First-principles data

Compound & Case & Method & Remark & Result \\
\hline
initially bare bixbyite In2O3(111), after replacing 1.7 O per nm² by 2 F each & 1.78 nm² cell & r2SCAN+rVV10 & - & Bader charge state (average net charge) of newly added F attached to 2 In -0.78 e; r(F-In), average bond length for added F atoms bonded to 2 In 2.237 angstrom \\
initially bare cubic TaN(100), after replacing 2.6 N per nm² by 3 F each & 0.77 nm² cell & r2SCAN+rVV10 & r2SCAN+rVV10's magnetism here may be an artefact; the starting surface has a lower form & Bader charge state (average net charge) of newly added F attached to 2 Ta -0.73 e; r(F-Ta), average bond length for added F atoms bonded to 2 Ta 2.143 angstrom \\